wurtzite-type GaN containing Ge at 6.25% of cation sites and charge-balancing cation vacancies at 2.08% of cation sites, unstressed single-domain crystal, disorder represented by a single Ga<sub>44</sub>Ge<sub>3</sub>N<sub>48</sub> quasirandom cell by r²SCAN (remark: the same calculation in r2SCAN+rVV10 missed its lab check) -> piezoelectric tensor component d<sub>33</sub> 2.6 pm/V, piezoelectric tensor component d<sub>31</sub> -1.3 pm/V, piezoelectric tensor component d<sub>15</sub> -3.0 pm/V, effective piezoelectric coefficient d33,f of a clamped film along c 1.94 pm/V
Zn-doped wurtzite Al<sub>0.75</sub>Sc<sub>0.25</sub>N with 18.8% cation substitution and compensating N vacancies on 6.25% of N sites, unstressed single-domain crystal, disorder represented by a single Al<sub>27</sub>Sc<sub>12</sub>Zn<sub>9</sub>N<sub>45</sub> quasirandom cell by LDA (remark: the same calculation in r2SCAN+rVV10 missed its lab check) -> piezoelectric tensor component d<sub>33</sub> 26.3 pm/V, piezoelectric tensor component d<sub>31</sub> -9.1 pm/V, piezoelectric tensor component d<sub>15</sub> -2.9 pm/V, effective piezoelectric coefficient d33,f of a clamped film along c 14.14 pm/V
wurtzite Ga0.75Sc0.25N with O on 6.25% of the anion sites and compensating vacancies on 2.08% of the cation sites, stress-free, one quasi-random Ga35Sc12N45O3 cell, single domain by r²SCAN (remark: the same calculation in r2SCAN+rVV10 missed its lab check) -> piezoelectric tensor component d<sub>33</sub> 9.1 pm/V, piezoelectric tensor component d<sub>31</sub> -3.8 pm/V, piezoelectric tensor component d<sub>15</sub> -3.4 pm/V, effective piezoelectric coefficient d33,f of a clamped film along c 5.73 pm/V
wurtzite-type AlN with zinc substituted on 8.33% and tantalum on 4.17% of the cation sites, unstressed single-domain crystal, disorder represented by a single Al<sub>42</sub>Zn<sub>4</sub>Ta<sub>2</sub>N<sub>48</sub> quasirandom cell by HSE06 (remark: the same calculation in r2SCAN+rVV10 missed its lab check) -> piezoelectric tensor component d<sub>33</sub> 6.4 pm/V, piezoelectric tensor component d<sub>31</sub> -2.5 pm/V, piezoelectric tensor component d<sub>15</sub> -2.7 pm/V, effective piezoelectric coefficient d33,f of a clamped film along c 4.67 pm/V
Hf<sub>0.5</sub>Zr<sub>0.5</sub>O<sub>2</sub> (polar orthorhombic, No. 29) doped with Nb on 6.25% of cation sites and N on 3.12% of anion sites, stress-free, one Hf<sub>15</sub>Zr<sub>15</sub>Nb<sub>2</sub>O<sub>62</sub>N<sub>2</sub> SQS, monodomain, 1 = long axis, 3 = polarization direction with fluorite as the nonpolar reference by r²SCAN (remark: not checked against measurements) -> piezoelectric tensor component d<sub>33</sub> -1.4 pm/V, piezoelectric tensor component d<sub>31</sub> -5.3 pm/V, piezoelectric tensor component d<sub>32</sub> -2.6 pm/V, piezoelectric tensor component d<sub>15</sub> -4.8 pm/V, piezoelectric tensor component d<sub>24</sub> 8.7 pm/V, effective piezoelectric coefficient d33,f of a clamped film along c -3.57 pm/V
polar o-HfO<sub>2</sub> with 9.38% of the cations replaced by Pb and 4.69% of the O sites left vacant as compensation, stress-free, one Hf<sub>29</sub>Pb<sub>3</sub>O<sub>61</sub> SQS, monodomain, 1 = long axis, 3 = polarization direction with fluorite as the nonpolar reference by r²SCAN+rVV10 (remark: not checked against measurements) -> piezoelectric tensor component d<sub>33</sub> -2.0 pm/V, piezoelectric tensor component d<sub>31</sub> -4.4 pm/V, piezoelectric tensor component d<sub>32</sub> -4.7 pm/V, piezoelectric tensor component d<sub>15</sub> -4.4 pm/V, piezoelectric tensor component d<sub>24</sub> 6.0 pm/V, effective piezoelectric coefficient d33,f of a clamped film along c -4.51 pm/V
charge-compensated Gd/Ga co-doped polar orthorhombic Hf<sub>0.5</sub>Zr<sub>0.5</sub>O<sub>2</sub> (Pca2_1) with Gd on 6.25% and Ga on 6.25% of cation sites and vacancies on 3.12% of O sites, stress-free, one Hf<sub>14</sub>Zr<sub>14</sub>Gd<sub>2</sub>Ga<sub>2</sub>O<sub>62</sub> SQS, monodomain, 1 = long axis, 3 = polarization direction with fluorite as the nonpolar reference by r²SCAN+rVV10 (remark: not checked against measurements) -> piezoelectric tensor component d<sub>33</sub> -3.2 pm/V, piezoelectric tensor component d<sub>31</sub> -0.7 pm/V, piezoelectric tensor component d<sub>32</sub> -2.4 pm/V, piezoelectric tensor component d<sub>15</sub> -0.2 pm/V, piezoelectric tensor component d<sub>24</sub> 8.8 pm/V, effective piezoelectric coefficient d33,f of a clamped film along c -4.20 pm/V
polar o-ZrO<sub>2</sub> co-doped on the cation sublattice with La (3.12%) and Nb (3.12%), stress-free, one Zr<sub>30</sub>LaNbO<sub>64</sub> SQS, monodomain, 1 = long axis, 3 = polarization direction with fluorite as the nonpolar reference by PBEsol (remark: not checked against measurements) -> piezoelectric tensor component d<sub>33</sub> -2.9 pm/V, piezoelectric tensor component d<sub>31</sub> -3.4 pm/V, piezoelectric tensor component d<sub>32</sub> -2.7 pm/V, piezoelectric tensor component d<sub>15</sub> -3.4 pm/V, piezoelectric tensor component d<sub>24</sub> 10.5 pm/V, effective piezoelectric coefficient d33,f of a clamped film along c -4.88 pm/V
B4 ZnO with 8.33% Se occupancy of the anion site, Zn<sub>48</sub>O<sub>44</sub>Se<sub>4</sub> supercell, cell relaxed to zero stress, no domain walls by HSE06 (remark: the same calculation in r2SCAN+rVV10 missed its lab check) -> piezoelectric tensor component d<sub>33</sub> 9.4 pm/V, piezoelectric tensor component d<sub>31</sub> -4.6 pm/V, piezoelectric tensor component d<sub>15</sub> -10.0 pm/V, effective piezoelectric coefficient d33,f of a clamped film along c 5.26 pm/V
polar orthorhombic (Pca21) ZrO2 with Sc on 12.5% of the cation sites and F on 6.25% of the anion sites, stress-free, one quasi-random Zr28Sc4O60F4 cell, single domain, axis 1 the long one and 3 along the polarization as counted from fluorite by LDA (remark: not checked against measurements) -> piezoelectric tensor component d<sub>33</sub> -2.7 pm/V, piezoelectric tensor component d<sub>31</sub> -0.7 pm/V, piezoelectric tensor component d<sub>32</sub> -2.8 pm/V, piezoelectric tensor component d<sub>15</sub> -2.3 pm/V, piezoelectric tensor component d<sub>24</sub> 7.8 pm/V, effective piezoelectric coefficient d33,f of a clamped film along c -3.91 pm/V
B4 ZnO with 4.17 uncompensated O vacancies per 100 O sites, Zn<sub>48</sub>O<sub>46</sub> supercell, cell relaxed to zero stress, no domain walls by LDA (remark: not checked against measurements; may be wrong, to judge by measurements) -> piezoelectric tensor component d<sub>33</sub> 11.0 pm/V, piezoelectric tensor component d<sub>31</sub> -5.2 pm/V, piezoelectric tensor component d<sub>15</sub> -11.7 pm/V, effective piezoelectric coefficient d33,f of a clamped film along c 5.70 pm/V
hexagonal wurtzite AlN with a cation-site Mg fraction of 8.33% and an anion-site O fraction of 8.33%, unstressed single-domain crystal, disorder represented by a single Al<sub>44</sub>Mg<sub>4</sub>N<sub>44</sub>O<sub>4</sub> quasirandom cell by r²SCAN+rVV10 (remark: this method missed its lab check) -> piezoelectric tensor component d<sub>33</sub> 6.2 pm/V, piezoelectric tensor component d<sub>31</sub> -2.5 pm/V, piezoelectric tensor component d<sub>15</sub> -2.9 pm/V, effective piezoelectric coefficient d33,f of a clamped film along c 4.60 pm/V
Er-doped wurtzite AlN with Er on 25% of cation sites, unstressed single-domain crystal, disorder represented by a single Al<sub>36</sub>Er<sub>12</sub>N<sub>48</sub> quasirandom cell by PBEsol (remark: the same calculation in r2SCAN+rVV10 missed its lab check) -> piezoelectric tensor component d<sub>33</sub> 14.4 pm/V, piezoelectric tensor component d<sub>31</sub> -6.0 pm/V, piezoelectric tensor component d<sub>15</sub> -4.4 pm/V, effective piezoelectric coefficient d33,f of a clamped film along c 8.44 pm/V
Hf<sub>0.5</sub>Zr<sub>0.5</sub>O<sub>2</sub> with tungsten on 12.5% of its cation sites and charge-compensating vacancies on 6.25% of its cation sites, in the polar orthorhombic Pca2_1 phase, stress-free, one Zr<sub>14</sub>Hf<sub>12</sub>W<sub>4</sub>O<sub>64</sub> SQS, monodomain, 1 = long axis, 3 = polarization direction with fluorite as the nonpolar reference by LDA (remark: not checked against measurements; uncertain, as one strain is very soft; functionals disagree widely) -> piezoelectric tensor component d<sub>33</sub> -38.6 pm/V
Gd-doped wurtzite Al<sub>0.75</sub>Sc<sub>0.25</sub>N with Gd on 16.7% of cation sites, unstressed single-domain crystal, disorder represented by a single Al<sub>28</sub>Sc<sub>12</sub>Gd<sub>8</sub>N<sub>48</sub> quasirandom cell by r²SCAN (remark: the same calculation in r2SCAN+rVV10 missed its lab check) -> piezoelectric tensor component d<sub>33</sub> 21.2 pm/V, piezoelectric tensor component d<sub>31</sub> -8.4 pm/V, piezoelectric tensor component d<sub>15</sub> -3.7 pm/V, effective piezoelectric coefficient d33,f of a clamped film along c 11.07 pm/V
polar orthorhombic (Pca21) HfO<sub>2</sub> with Ce on 25% of the cation sites, stress-free, one Hf<sub>24</sub>Ce<sub>8</sub>O<sub>64</sub> SQS, monodomain, 1 = long axis, 3 = polarization direction with fluorite as the nonpolar reference by PBEsol (remark: not checked against measurements) -> piezoelectric tensor component d<sub>33</sub> -2.2 pm/V, piezoelectric tensor component d<sub>31</sub> -0.5 pm/V, piezoelectric tensor component d<sub>32</sub> -1.4 pm/V, piezoelectric tensor component d<sub>15</sub> -0.6 pm/V, piezoelectric tensor component d<sub>24</sub> 9.5 pm/V, effective piezoelectric coefficient d33,f of a clamped film along c -2.90 pm/V